Simulation summary

## ScAu8Ga2 (P-1, No. 2), (001) facet, 14.8 Å thin film
HSE06 hybrid DFT results
calculated energy gap: 0.00 eV

## PBr5 (Pbcm), (010) surface, 8.8 Å film
MS0 results
calculated energy gap: 2.43 eV